Calculated properties

With r²SCAN, we obtain for LiEuCu2Ge2 [P-3m1] an elongation of the equilibrium shape of 1, a flatness of the equilibrium shape of 1.01, a share of the equilibrium shape on its main form of face of 32 %, a mean surface energy of the equilibrium shape of 1.01 J/m², a formation energy of a 5 nm particle of -0.291 eV per atom and a sphericity of the equilibrium shape of 0.94.
Calculations on the (012) surface plane of Pd2SnBi [Pmmn] with r²SCAN+rVV10 yield a surface energy of 1.03 J/m2.